## MoCu3Zn2 [P4/mmm]
r²SCAN results
E_f: 0.0 eV atom⁻¹

## NiIrRu2 [Pmm2]
MACE-MPA-0 (machine-learned potential) results
G_Hill: 161.8 GPa
VRH-averaged elastic modulus E: 411.9 GPa
isotropic Poisson ratio (VRH): 0.273
longitudinal wave velocity of the polycrystalline aggregate: 6.089 km/s
shear sound speed (polycrystalline): 3.402 km/s
Debye temperature from elastic constants: 474.1 K

## CaInICl2 [Cmc21]
PBEsol results
longitudinal wave velocity of the polycrystalline aggregate: 2.672 km/s
shear sound speed (polycrystalline): 1.520 km/s
Debye temperature from elastic constants: 160.3 K

## Sr3BaSSe3 [Pmmm]
PET-MAD-S 1.6 (machine-learned potential) results
E_f: -2.4 eV atom⁻¹